DFT results

a-Si3N4 surface bearing 4.3 NH2 groups and 4.3 NH groups per nm², bis(ethylcyclopentadienyl)ruthenium adsorbed on a full inhibitor layer of (3-aminopropyl)triethoxysilane (bound by APTES → SiC9H22NO3* + H*; 1.7 per nm²), less one molecule per cell,, supercell area of 1.16 nm² / r2SCAN+rVV10 (remark: one patch of a glass that a learned potential made; the slab has a lower form) / d(C_ads–H_surf), shortest 2.38 angstrom / height of the precursor Ru atom above the topmost heavy atom of the undisturbed layer -3.5 angstrom / net Bader charge of the adsorbed molecule 0.01 e
amorphous SiO2 with 4.1 OH/nm², bis(cyclopentadienyl)nickel adsorbed, supercell area of 1.45 nm² / r2SCAN+rVV10 (remark: one patch of a glass that a learned potential made; the slab has a lower form) / d(C_ads–H_surf), shortest 2.17 angstrom / net Bader charge of the adsorbed molecule 0.05 e
wurtzite CoO(0001) with 5.7 bridging OH per nm² (a model of cobalt's native oxide), tetrakis(dimethylamido)hafnium adsorbed on a full inhibitor layer of acetylacetone (enol) (bound by Hacac + OH* → C5H7O2* + H2O; 2.8 per nm²), less one molecule per cell,, 1.40 nm² cell / r2SCAN+rVV10 (remark: it binds more strongly between the inhibitors) / d(C_ads–H_surf), shortest 2.46 angstrom / height of the precursor Hf atom above the topmost heavy atom of the undisturbed layer 2.3 angstrom